## fluorite-type PtAl2 [Fm-3m]
PBEsol results
elastic constant C44: 46.70 GPa

## bcc Ta
PBEsol results
elastic constant C44: 82.28 GPa
lab value: C44 81.8 GPa (single crystal, 298 K, adiabatic)

## ScInAlN3 [#156]
PET-OMAD-S (machine-learned potential) results
elastic constant C44: 103.3 GPa
Poisson's ratio ν_H in the Hill approximation: 0.260
polycrystalline P-wave velocity: 7.890 km/s
polycrystalline shear wave velocity: 4.494 km/s
Debye temperature from elastic constants: 675.7 K

## BiSbSeTe2 [#160]
PBEsol+D3(BJ) results
elastic constant C44: 42.10 GPa